DFT results

The etch step (*Ge)GeF3 + H2O(g) → *GeH + GeF3(OH)(g) (H2O breaking the last Ge-Ge back bond; once the site has reacted with 2 F2) on Ge(111), with one F on each top Ge atom (1.25 nm² cell) was studied in r²SCAN+rVV10 (remark: an adsorbed atom starts beneath the surface; may include the relief of strain in an etched pit; other bonds change too), where its zero-point correction ΔE_ZPE to the energy of reaction from isolated reactants to isolated products equals -0.04 eV.
Within PBEsol ΔSCF on r²SCAN+rVV10 geometries, a surface O atom (bonded to 2 H and Ga; 0.1 Å below the adsorbate-free surface's top heavy atom) beside intact adsorbed MoF6 on hydroxylated β-Ga2O3(010) surface with 5.8 terminal and 5.8 bridging OH groups per nm² (coverage 0.73 per nm²) (remark: its lab check passed, but had no case like this; at best metastable, as a reacted form is lower; a bond of the surface opens) is found to have an O 1s BE (vs. E_vac of the adsorbate-free surface, one-point calibration to experiment) of 539.52 eV and an O 1s core-level shift with respect to the substrate line of 3.75 eV.
Within harmonic transition-state theory on RPBE//rev-vdW-DF2, H2O2* dissociation to 2 OH* on Mo(110) pre-covered with 10.7 O atoms/nm² (1.12 nm² cell) (remark: an adsorbed state may be short-lived; the layer has a lower arrangement that the search missed; no saddle, as the path falls straight to the products) is found to have a log10(k_1/s⁻¹), forward step, T = 200 °C of 11.9, a log10(k_1/s⁻¹), forward step, T = 300 °C of 12.0 and a log10(k_1/s⁻¹), forward step, T = 400 °C of 12.2.
The H-vacancy pair (H_i–Va_O) in monoclinic HfO2 (on the O site with 3 Hf neighbours at a mean 2.08 Å, net spin 0 μB at charge +1 and 1 μB at charge 0) was studied in DD-r²SCAN + one-dimensional multiphonon theory with HSE06 coupling (remark: one charge is never the lowest (negative U); from an extrapolated curve; other routes probably dominate; near or past the s-wave limit, so it only shows fast capture; such values missed their lab check badly, and real capture can be far faster), where its electron capture cross section by direct multiphonon emission at room temperature for the defect in charge state +1 equals 4.3e-14 cm².
Within r²SCAN-D4//ωB97X-D3(BJ), the pre-reaction complex of the gas-phase protolysis GaF3 + HBr → GaBrF2 + HF (singlet) (remark: not checked against measurements) is found to have an enthalpy at 298 K with respect to the infinitely separated reactants of -50.7 kJ mol⁻¹.
Within r²SCAN, an O atom (bonded to 4 In; to 3 In without the defect; 2.41 Å from the defect) at an O vacancy holding one H (charge -1; as H on metal; the missing O was bonded to 2 In and 1 Ga; nearest metals In at 1.6 Å, Ga at 1.8 Å, In at 2.2 Å, In at 3.5 Å and In at 3.5 Å) in amorphous indium-gallium oxide (2:1 In:Ga) (remark: not checked against measurements; a learned potential made the glass; it may ionize in a larger cell; metals trap two of the electrons, and in HSE06 such forms are almost never as stable as charge +1; without the cell's charged background, about 0.2 eV higher per unit of positive charge; with the core hole its sign may differ) is found to have an initial-state O 1s core-level binding energy shift relative to the O average in the defect-free film of -0.28 eV and an O 1s BE shift (initial state only, same atom, defective minus pristine) of -0.05 eV.
Within harmonic transition-state theory on rev-vdW-DF2, the reaction Al(CH3CH(CH2)CH3)3* → Al(CH3CH(CH2)CH3)2* + CH3CH(CH2)CH3* on Al-terminated RuAl(100) precovered with 1.9 CH3CH(CH2)CH3 per nm² (1.61 nm² cell) (remark: this method missed its lab check on clean surfaces' barriers; any barrier to entering the layer is left out; may be too fast, as any rise to the separated fragments isn't counted) is found to have a decadic logarithm of the reactive sticking coefficient at 300 °C in the absence of blocking by the layer of -0.3.
Within HSE, the F-Nb pair (F_i–Nb_Zr) in baddeleyite (ZrO2) (charge +1, spin 1/2, about C1 symmetry, nucleus: O with 3 Zr at 2.07 to 2.17 Å and 1 O at 2.25 Å, 2.25 Å from the atom with the most spin) (remark: a lower, rearranged state exists) is found to have a principal component of A(¹⁷O) with the smallest absolute value of -16.8 MHz, a principal component of A(¹⁷O) with the second-largest magnitude of -17.7 MHz, a ¹⁷O HFC principal value A_ii (greatest in magnitude) of -106 MHz and a core-polarization contribution to the ¹⁷O isotropic hyperfine coupling constant of 25.3 MHz.
Within rev-vdW-DF2, solid Ti2(dmae)4(C2H4O2)2 (C2H4O2 has SMILES [O-]CC[O-]) (molecular crystal, space group P-1, 1 formula unit per primitive cell) is found to have a closest intermolecular Ti···C contact of 4.36 Å.
H interstitial in amorphous In-Si-O (In:Si = 14:1) (152-atom sample no. 5, Fermi level at the conduction band minimum, against ½H2) was studied in r²SCAN (remark: a learned potential made the glass; not checked against measurements), where its site-minimum formation energy, charge +1 equals -1.79 eV and its formation energy E_f at the most favorable site for charge -1, with the -1 state restricted to the hydride equals 1.41 eV.
Interstitial Mn in Mo3Si [Pm-3n] was studied in RPBE on r²SCAN geometries (remark: not checked against measurements), where its Mn defect formation energy (reference: elemental bulk Mn) equals 4.80 eV.
Within r²SCAN + T-matrix and Boltzmann transport, Cl at the As position (ClAs) in cubic BAs [F-43m] (charge +2, no free-carrier scattering, 1e20 defects/cm³, 300 K, relaxation-time approximation) (remark: this method missed its lab check on dopants that give free carriers; rough, as an atom is too loosely held to be harmonic) is found to have a cut-off frequency below which phonon modes account for 50% of the lattice heat conduction of 4.9 THz and a mean free path below which phonons carry 50% of the heat of 70 nm.
Within r²SCAN, an O atom (bonded to 2 In and 1 Ga; 3.00 Å from the defect) at an O vacancy (charge +2; the missing O was bonded to 2 In, 1 Ga and 1 Zn; nearest metals In at 2.5 Å, Zn at 2.5 Å, In at 2.6 Å, Ga at 3.1 Å and Ga at 3.1 Å) in amorphous In-Ga-Zn oxide (In:Ga:Zn = 3:2:1) (remark: such values missed their lab check; a learned potential made the glass) is found to have an electric quadrupole coupling constant C_Q of the O-17 nucleus of 6.29 MHz and an electric field gradient asymmetry parameter of 0.37.
Within PBEsol ΔSCF on r²SCAN geometries, the Ge-F pair (GeSi–FC) in 4H-SiC (4H polytype, charge +3, on the C site with 4 Si at 1.88 to 1.90 Å and the Si site with 4 C at 1.89 to 1.90 Å, atom: C with 3 Si at 1.88 to 1.93 Å and 1 Ge at 1.89 Å, 1.9 Å from the defect) (remark: such values missed their lab check) is found to have a C 1s XPS chemical shift vs. the equivalent site in the defect-free crystal of 1.48 eV and a C 1s BE shift referenced to the mean over C sites in the pristine host of 1.51 eV.
Within r²SCAN ΔSCF on r²SCAN+rVV10 geometries, a V atom (in Cl3HOV; bonded to O and 3 Cl, and to O of the surface) of the adsorbed product of the step O-H* + VOCl3 → O-VCl3(OH)* on hydroxylated α-cristobalite SiO2(101) (single silanols, 4.9 OH/nm²) (coverage 0.61 per nm²) (remark: not checked against measurements; the product may have lower forms; less sure for a transition metal in a compound) is found to have an initial-state V 2p3/2 core-level shift vs. V bonded to O and 3 Cl in gas-phase VOCl3 of 0.86 eV.
Within r²SCAN+rVV10 with HSE06 band edges + a polaron self-interaction correction, Y at the Cd position (YCd) in CdMg3Te4 [P-43m] (an ordered alloy) (remark: such peaks were too low in GaN; this method missed its lab check on levels) is found to have an E_em (radiative h⁺ capture, initial charge 0) of 2.39 eV.
Within HSE, N on O's site next to a vacancy of Y in cubic Y2O3 [Ia-3] (charge 0, spin 1, on the Y site with 6 O at a mean 2.28 Å, about C1 symmetry, nucleus: O with 3 Y at 2.13 to 2.24 Å, 3.56 Å from the atom with the most spin) is found to have an isotropic ¹⁷O hyperfine constant A_iso of -0.76 MHz, a ¹⁷O anisotropic hfi parameter (A∥ − a)/2 of -0.58 MHz, a ¹⁷O quadrupole coupling constant of -0.79 MHz, an asymmetry parameter η of 0.76, a net spin within the atom's Voronoi cell of 0.006 electrons and an atomic p spin population ρ_p (PAW sphere) of 0.005 electrons.
the acid dissociation [Ru(C2O4)(H2O)4] ⇌ [Ru(C2O4)(OH)(H2O)3]⁻ + H⁺ in water (ligand, in any protonation state: oxalate) was studied in ωB97M-V/SMD//B3LYP-D4 with no outer waters and a literature proton hydration energy (remark: this method missed its lab check; the method's mean absolute error on like measurements is 4.1 log units), where its −log₁₀ K_a (T = 25 °C) equals 11.3 and its standard Gibbs free energy of reaction at 25 °C equals 64.7 kJ mol⁻¹.
An O atom (bonded to 4 Zn; 3.06 Å from the defect) at an O vacancy with one H 4.0 Å away (charge -1; as H on metal; the missing O was bonded to 4 Zn; the metals nearest to the vacant site are In at 1.9 Å, Zn at 2.0 Å, Zn at 2.0 Å, Zn at 2.0 Å and In at 3.2 Å) in amorphous In-Zn oxide (In:Zn = 1:5) was studied in r²SCAN (remark: such values missed their lab check; a learned potential made the glass; it may ionize in a larger cell; metals trap two of the electrons, and in HSE06 such forms are almost never as stable as charge +1), where its electric quadrupole coupling constant C_Q of the O-17 nucleus equals -2.90 MHz and its electric field gradient asymmetry parameter equals 0.71.
Within rev-vdW-DF2, atomic Cl adsorbed on Si-terminated TaSi2(10-12) precovered with 7.9 Cl per nm² (1.53 nm² cell) (remark: the surface itself rearranges; the layer rearranges into a lower form than its reference; the layer has a lower arrangement that the search missed; may include a further rebuilding of the surface) is found to have a shortest interfacial Cl–Ta bond, adsorbate Cl to surface Ta of 2.61 Å.
The Sc-Sc pair (ScHf–ScHf) in ZrHfO4 [Pc] (polar orthorhombic phase, Hf and Zr in alternate (001) planes, charge -1, spin 1/2, about C1 symmetry, nucleus: O with 1 Sc at 2.06 Å, 1 Zr at 2.11 Å and 1 Hf at 2.16 Å, 2.63 Å from the atom with the most spin) was studied in DD-PBE0 on HSE06 geometries (remark: this charge is never the stable one), where its isotropic ¹⁷O hyperfine constant A_iso equals -13.2 MHz, its ¹⁷O anisotropic hfi parameter (A∥ − a)/2 equals -13.2 MHz, its ¹⁷O quadrupole coupling constant equals 1.68 MHz and its net spin within the atom's Voronoi cell equals 0.077 electrons.
The Se-Pt pair (SeSi–PtSi) in Si (charge +1, spin 1/2, about C1 symmetry, nucleus: Si with 4 Si at 2.35 to 2.36 Å, 5.93 Å from the atom with the most spin) was studied in PBEsol on HSE06 geometries (remark: sensitive to the k-mesh; the isotropic part lacks core polarization), where its ²⁹Si Fermi contact term equals -24.6 MHz and its ²⁹Si anisotropic hyperfine parameter b (with A∥ = a + 2b) equals -2.63 MHz.
the aqueous-phase hydrolysis of the Si-O linkage by H3O⁺ in the Si(OSiH3)(OH)2-OSiH3 cluster representing SiO2 (2 further explicit waters, etchant at 1 mol/L, associative path) was studied in B3LYP-D4/C-PCM (remark: this method missed its lab check; probably too high, as the hydronium must stay beside the bond), where its ΔG(lower → upper point) at T = 25 °C using the barrier-determining pair from ωB97M-V equals 91.8 kJ mol⁻¹.
An ordered monolayer of the sulfonic acid C6H6O3S (R-SO3H → RSO3* + H*, R = phenyl, H* on a surface anion) on bare wurtzite ZnO(10-10) (3.98 molecules per nm², 2 per cell) was studied in rev-vdW-DF2, where its average number of molecule–surface bonds equals 1.5 per molecule and its mean molecule–substrate oxygen–zinc bond distance equals 1.97 Å.